Calculated properties

According to r²SCAN+rVV10, a bilayer of MoSiGeN4 (N-Ge-N-Mo-N-Si-N from the bottom) on MoSiGeN4 (N-Si-N-Mo-N-Ge-N from the bottom) in AbBcBbA AbBcBbA stacking (sites lettered from the bottom, anions in capitals) (remark: not checked against measurements) has a stacking energy relative to AbBcBbA BcCaCcB of 73.90 meV per unit cell and a distance from the top atomic plane of the lower layer to the bottom atomic plane of the upper layer of 3.387 Å.

According to DFT-LDA, a MoGe₂N₄ homobilayer, layers parallel, in the stacking midway between AbBcBbA BcCaCcB and AbBcBbA CaAbAaC (stacking listed bottom to top, anions in uppercase) (remark: not checked against measurements) has a stacking energy relative to AbBcBbA BcCaCcB of 14.04 meV per unit cell and a distance from the top atomic plane of the lower layer to the bottom atomic plane of the upper layer of 2.964 Å.

At the DFT-LDA level, a bilayer of WSiGeN4 (N-Si-N-W-N-Ge-N from the bottom) on WSiGeN4 (N-Ge-N-W-N-Si-N from the bottom) in AbBcBbA AbBcBbA stacking (stacking listed bottom to top, anions in uppercase) (remark: not checked against measurements) shows a stacking energy relative to AbBcBbA BcCaCcB of 47.96 meV per unit cell and a distance from the top atomic plane of the lower layer to the bottom atomic plane of the upper layer of 3.662 Å.